## rhombohedral Hf₂Ti₂CN₃ in R3̄m, no. 166, neutral C monovacancy, 32-atom cell
DFT-PBE results
density of states within about 0.4 eV of the Fermi energy: 0.366 states/eV per atom

## NbMo3S8 in Pmm2, neutral S vacancy (site 3 of 4), 24-atom cell
PBE+D3(BJ) results
density of states within about 0.4 eV of the Fermi energy: 0.207 states/eV per atom

## hexagonal ordered Mg₀.₆₂₅Hg₀.₃₇₅ in P6₃/mcm, no. 193, neutral antisite Hg on the Mg sublattice (8-fold site), 32-atom cell
rev-vdW-DF2 results
density of states within about 0.4 eV of the Fermi energy: 0.305 states/eV per atom

## Be5Zr in P6/mmm, neutral Be vacancy (8-fold site), 54-atom cell
DFT (r2SCAN) results
density of states within about 0.4 eV of the Fermi energy: 0.266 states/eV per atom

## tetragonal Fe₄Co in I4/m, no. 87
revPBE results
density of states within about 0.4 eV of the Fermi energy: 0.604 states/eV per atom
electron spin polarization in an energy window around EF: -15.41 %
largest single-site spin moment (m_max): 2.543 μ_B

## hexagonal Zr₂InC in P6₃/mmc, no. 194, under -3% of biaxial strain in the (0001) plane (on the ordered crystal's own axes)
DFT-PBEsol results
density of states within about 0.4 eV of the Fermi energy: 0.400 states/eV per atom

## orthorhombic Zr₄CN₃ in Cmmm, no. 65, S substituting for N (site 2 of 2), 1 in 12
DFT-PBE results
density of states within about 0.4 eV of the Fermi energy: 0.301 states/eV per atom

## tetragonal SeS in P4/mmm, no. 123
AM05 results
density of states within about 0.4 eV of the Fermi energy: 0.507 states/eV per atom

## NiPt3Si4 in Pm, As substituting for Si (next to 1 Ni, 5 Pt and 2 Si), 6.25% As
r2SCAN+rVV10 results
density of states within about 0.4 eV of the Fermi energy: 0.276 states/eV per atom

## double perovskite Ba₂NaOsO₆, neutral Ba monovacancy, 30-atom cell
WC results
remark: doubtful
density of states within about 0.4 eV of the Fermi energy: 0.190 states/eV per atom

## trigonal CSi₅ in P3m1, no. 156, neutral Si monovacancy (site 5 of 5), 24-atom cell
DFT-PBEsol results
remark: doubtful
density of states within about 0.4 eV of the Fermi energy: 0.237 states/eV per atom

## tetragonal FeN in I4̄m2, no. 119, Se substituting for N, under +2.4% of biaxial strain in the (001) plane, 6.25% Se
DFT (LDA) results
density of states within about 0.4 eV of the Fermi energy: 0.651 states/eV per atom

## monoclinic ordered Ta₀.₅Nb₀.₅As₀.₂₅P₀.₇₅ in C2, no. 5, Si substituting for P (next to 4 Nb and 2 Ta), 8.33% Si
DFT (r2SCAN) results
density of states within about 0.4 eV of the Fermi energy: 0.223 states/eV per atom

## trigonal ordered Ta₀.₂₅Nb₀.₇₅SSe in P3m1, no. 156
GFN1-xTB (tight binding) results
density of states within about 0.4 eV of the Fermi energy: 0.967 states/eV per atom

## orthorhombic Mg₃Cu₅ in C222, no. 21, neutral Cu monovacancy (site 2 of 4), 32-atom cell
revPBE+D3(BJ) results
density of states within about 0.4 eV of the Fermi energy: 0.291 states/eV per atom

## tetragonal Ti₃C₂F in P4̄m2, no. 115
DFT-PBEsol results
density of states within about 0.4 eV of the Fermi energy: 0.756 states/eV per atom
VRH shear modulus G: 70.01 GPa
Young's modulus (Voigt–Reuss–Hill average): 183.1 GPa
elastic stiffness coefficient c11: 375.4 GPa
elastic stiffness coefficient c12: 83.31 GPa
elastic stiffness coefficient c13: 77.48 GPa

## tetragonal RhCo₃Ni₄Al₈ in P4/mmm, no. 123, Cd substituting for Al (site 1 of 4), 6.25% Cd
DFT-PBE results
density of states within about 0.4 eV of the Fermi energy: 0.496 states/eV per atom

## hexagonal Hf₅Ga₃ in P6₃/mcm, no. 193, neutral Hf monovacancy (15-fold site), 32-atom cell
DFT-PBEsol results
remark: doubtful: the average over energy may be far from the value at the Fermi level itself, and can even change the other way
density of states within about 0.4 eV of the Fermi energy: 0.750 states/eV per atom

## cubic Hf₃InN₄ in Pm3̄m, no. 221, C substituting for N (next to 6 Hf), 1 in 16
DFT-PBE results
density of states within about 0.4 eV of the Fermi energy: 0.274 states/eV per atom

## tetragonal ordered W₀.₅Mo₀.₅Ge₀.₅Si₁.₅ in P4mm, no. 99, Zn substituting for Si (next to 4 Ge, 4 Mo, 1 Si and 1 W), under +2% of biaxial strain in the (001) plane, 8.33% Zn
DFT-PBE results
density of states within about 0.4 eV of the Fermi energy: 0.267 states/eV per atom

## trigonal ordered Sn₀.₁₂₅Si₀.₃₇₅Ge₀.₅ in P3m1, no. 156, Mn substituting for Si (next to 3 Ge and 1 Si), 1 in 12
DFT-PBE results
density of states within about 0.4 eV of the Fermi energy: 0.145 states/eV per atom
electron spin polarization in an energy window around EF: 27.89 %
net magnetic moment of the simulation cell (spin only): 3.508 μ_B
largest single-site spin moment (m_max): 3.277 μ_B

## CsCl-type TiRu
DFT (r2SCAN) results
density of states within about 0.4 eV of the Fermi energy: 0.240 states/eV per atom

## ordered Sn₀.₅Ge₀.₅Te₀.₅Se₁.₅, free-standing 2D crystal
DFT-PBE results
density of states within about 0.4 eV of the Fermi energy: 0.352 states/eV per atom
E_mix (reference: SnGeSe₄ and SnGeTe₄ sheets of the same type): 3.901 meV per atom

## trigonal CoNi₂Si₆ in P3̄m1, no. 164, Zn substituting for Ni, 1 in 8
DFT-PBEsol results
density of states within about 0.4 eV of the Fermi energy: 0.262 states/eV per atom